Q: What does ωB97X-D3(BJ) give for the gas-phase oxidative addition Rh(C2H4)(acac) + N2H4 → Rh(C2H4)(acac)(NH2)2 (acac: acetylacetonate)?
A: The N-N distance (broken bond, in the product) is 3.23 Å, the N-N Mayer bond order (broken bond, in the product) is 0.09, the Rh-N distance (shorter new bond in the product) is 1.90 Å, the Rh-N Mayer bond order (shorter new bond in the product) is 1.07, the Rh-N distance (longer new bond in the product) is 1.98 Å and the Rh-N Mayer bond order (longer new bond in the product) is 1.05.